Calculated properties

SiH2I2 adsorbed on amorphous SiO2 with 4.1×10¹⁴ OH/cm² (surface cell area 1.45 nm²) was studied in ωB97M-V//r2SCAN+rVV10 (remark: not checked against measurements; one patch of a glass that a learned potential made; the slab has a lower form), where its adsorption energy for molecular (undissociated) adsorption, negative if favorable equals -0.75 eV. Within rev-vdW-DF2, an interstitial Cl atom beneath the NiSi2(111) surface with Si termination (2.0 chlorine atoms per nm², in the most stable of the sites lying 2.58 to 5.16 Å under the surface) (remark: a whole plane shifted sideways, so it may depend on the slab's size) is found to have a wavenumber ν̃ of the lowest of three localised chlorine vibrations in a static lattice of 201 1/cm, a middle of the three vibrational frequencies of Cl (host atoms fixed) of 301 1/cm and a highest of the three Cl normal-mode frequencies in a rigid host of 369 1/cm.